Calculated properties

With r2SCAN+rVV10, we obtain for a free-standing (110) slab of tetragonal (P42/nmc) Hf₀.₅Zr₀.₅O₂ with 6 cation layers (1 peroxo-type O adatom(s) per 26 Å² surface cell on each side, layer-by-layer Hf/Zr ordering, indices of the 3.6 × 3.6 × 5.2 Å bulk cell) (remark: not checked against measurements; it may have no barrier to the lower form; only metastable) a mean cation Bader charge in cation layer 1 (counted from the face with the higher vacuum level) of 2.62 e, a mean cation Bader charge in cation layer 2 (counted from the face with the higher vacuum level) of 2.68 e, a mean cation Bader charge in cation layer 3 (counted from the face with the higher vacuum level) of 2.68 e, a mean cation Bader charge in cation layer 4 (counted from the face with the higher vacuum level) of 2.67 e, a mean cation Bader charge in cation layer 5 (counted from the face with the higher vacuum level) of 2.67 e and a mean cation Bader charge in cation layer 6 (counted from the face with the higher vacuum level) of 2.62 e.

With r2SCAN+rVV10, we obtain for a free-standing (001) slab of antipolar orthorhombic (Pbca) HfO₂ with 6 cation layers (indexed with a = 10.0 Å, b = 5.2 Å, c = 5.0 Å, 2 × (O → 2 F) per 52 Å² surface cell on each side) (remark: not checked against measurements) a mean cation Bader charge in cation layer 1 (counted from the surface, mean of both faces) of 2.66 e, a mean cation Bader charge in cation layer 2 (counted from the surface, mean of both faces) of 2.66 e and a mean cation Bader charge in cation layer 3 (counted from the surface, mean of both faces) of 2.66 e.

With r2SCAN+rVV10, we obtain for a free-standing (010) film of 6 cation layers cut from monoclinic (P21/c) ZrO2 (in-plane lattice relaxed, with areas as cut, bare) (remark: not checked against measurements) a mean cation Bader charge in cation layer 1 (counted from the surface, mean of both faces) of 2.62 e, a mean cation Bader charge in cation layer 2 (counted from the surface, mean of both faces) of 2.66 e and a mean cation Bader charge in cation layer 3 (counted from the surface, mean of both faces) of 2.67 e.

Calculations on a free-standing α-PbO₂-type (Pbcn) TiO₂(110) slab with 6 cation layers (bare slab, Miller indices for a 4.5 × 5.5 × 4.9 Å cell) with r2SCAN+rVV10 (remark: not checked against measurements) yield a mean cation Bader charge in cation layer 1 (counted from the surface, mean of both faces) of 2.30 e, a mean cation Bader charge in cation layer 2 (counted from the surface, mean of both faces) of 2.35 e and a mean cation Bader charge in cation layer 3 (counted from the surface, mean of both faces) of 2.36 e.